Computed values

Task: estimate the HSE06 result for Cu2 In2 Mg1 S5 (#1) (P1-type ordering) (remark: doubtful: it includes the strain energy of another functional's geometry).
Answer: energy difference ΔE with respect to the Cm ordered configuration 21.10 meV/atom

Q: What does rev-vdW-DF2 give for AlGa3TeSeS2 (P1) (P1 order with 50% unlike pairs) (remark: doubtful: it relaxed to a cell whose proportions differ from the given one's by over 8%)?
A: The energy difference ΔE with respect to the Cm ordered configuration is 14.12 meV/atom.

Task: estimate the MACE-MPA-0 (machine-learned potential) result for ordered In0.75Al0.25As (#6) (P1 ordered phase, 42% dissimilar pairs).
Answer: energy difference ΔE with respect to the Cm ordered configuration -2.263 meV/atom

Q: What does PBEsol give for Ag2 Cd1 Se3 Sn1 Te1 (#38)?
A: The energy difference ΔE with respect to the Cm ordered configuration is 30.30 meV/atom.

Task: estimate the CHGNet 0.3.0 (machine-learned potential) result for Pt10NiPd (C2/m) (remark: doubtful: it relaxed to a cell whose proportions differ from the given one's by over 8%).
Answer: energy difference ΔE with respect to the Cm ordered configuration 35.40 meV/atom

Q: What does PBEsol give for Cd2 Mg2 S5 Zn1 (#1) (P1 ordered phase, 50% dissimilar pairs)?
A: The energy difference ΔE with respect to the Cm ordered configuration is 1.546 meV/atom.

Q: What does SCAN+rVV10 give for O6 Sb1 Sr1 V1 (#2) (P-1 ordered phase, 33% dissimilar pairs) (remark: doubtful: it includes the strain energy of another functional's geometry)?
A: The energy difference ΔE with respect to the Cm ordered configuration is -43.69 meV/atom.

Q: What does HSE06 give for NbMoWPt2Si6 (P1) (P1 order with 0% unlike pairs) (remark: doubtful: it includes the strain energy of another functional's geometry)?
A: The energy difference ΔE with respect to the Cm ordered configuration is -3.461 meV/atom.

Task: estimate the PET-OMAD-S (machine-learned potential) result for HfZrS2Se2 (Pm) (remark: doubtful: it includes the strain energy of another functional's geometry).
Answer: energy difference ΔE with respect to the Cm ordered configuration 0.011 meV/atom

Task: estimate the PET-OMat-S (machine-learned potential) result for Br1 Cl1 Ga2 Te2 (#2) (P-1 ordered phase, 100% dissimilar pairs) (remark: doubtful: it includes the strain energy of another functional's geometry).
Answer: energy difference ΔE with respect to the Cm ordered configuration -0.293 meV/atom

Task: estimate the rVV10 result for Ge1 Se3 Sn2 Te1 (#1) (P1 ordered phase, 42% dissimilar pairs) (remark: doubtful: it includes the strain energy of another functional's geometry).
Answer: energy difference ΔE with respect to the Cm ordered configuration 3.013 meV/atom

Task: estimate the SCAN result for Cd4 S1 Se2 Te1 (#1) (P1 ordered phase, 80% dissimilar pairs) (remark: doubtful: it includes the strain energy of another functional's geometry).
Answer: energy difference ΔE with respect to the Cm ordered configuration -6.670 meV/atom

Task: estimate the WC result for BaAg2SiS3Se (Cmc21) (remark: doubtful: it includes the strain energy of another functional's geometry).
Answer: energy difference ΔE with respect to the Cm ordered configuration -0.606 meV/atom

Q: What does HSE06+D3(BJ) give for In2AlGa3Se6 (P-1) (P-1 order with 20% unlike pairs) (remark: doubtful: it includes the strain energy of another functional's geometry)?
A: The energy difference ΔE with respect to the Cm ordered configuration is 7.959 meV/atom.

Task: estimate the MACE-MPA-0+D3(BJ) (machine-learned potential) result for ordered GaSe0.25S0.75 (#6).
Answer: energy difference ΔE with respect to the Cm ordered configuration -0.025 meV/atom

Q: What does SCAN give for AgGaSeSO8 (C2/m) (C2/m order with 100% unlike pairs) (remark: doubtful: it includes the strain energy of another functional's geometry)?
A: The energy difference ΔE with respect to the Cm ordered configuration is -1.976 meV/atom.

Task: estimate the PBEsol result for ordered Na0.25Li0.75O (#2) (P-1 ordered phase, 56% dissimilar pairs) (remark: doubtful: the cells may differ in a second way, such as a distortion that only some of them made, so their differences needn't come from the stated change).
Answer: energy difference ΔE with respect to the Cm ordered configuration -33.96 meV/atom

Q: What does MACE-MPA-0 (machine-learned potential) give for Mg2 Rh4 Si3 Sn1 Y2 (#12)?
A: The energy difference ΔE with respect to the Cm ordered configuration is 10.29 meV/atom.

Task: estimate the TM result for Cu2 Li1 S3 Se1 Ta1 (#46) (remark: doubtful: it includes the strain energy of another functional's geometry).
Answer: energy difference ΔE with respect to the Cm ordered configuration 1.258 meV/atom

Q: What does r2SCAN+D4 give for Si2S3Se (P-1) (P-1 order with 50% unlike pairs) (remark: doubtful: it includes the strain energy of another functional's geometry)?
A: The energy difference ΔE with respect to the Cm ordered configuration is -0.032 meV/atom.

Q: What does MACE-MPA-0 (machine-learned potential) give for Co3 Fe1 Pd1 (#2) (P-1 ordered phase, 75% dissimilar pairs)?
A: The energy difference ΔE with respect to the Cm ordered configuration is -11.02 meV/atom.

Task: estimate the PBEsol result for CaZn3O4 (Cm) (P1 order with 46% unlike pairs) (remark: doubtful: a label or description may not fit the structure that was computed).
Answer: energy difference ΔE with respect to the Cm ordered configuration -21.24 meV/atom

Q: What does MACE-MPA-0 (machine-learned potential) give for Al2 As1 Ga2 N2 P1 (#38) (Amm2 ordered phase, 67% dissimilar pairs) (remark: doubtful: it relaxed to a cell whose proportions differ from the given one's by over 8%)?
A: The energy difference ΔE with respect to the Cm ordered configuration is -4.430 meV/atom.

Task: estimate the HSE06+D3(BJ) result for ordered GaTe0.25S0.75 (#12) (P1 ordered phase, 44% dissimilar pairs) (remark: doubtful: it includes the strain energy of another functional's geometry).
Answer: energy difference ΔE with respect to the Cm ordered configuration -14.52 meV/atom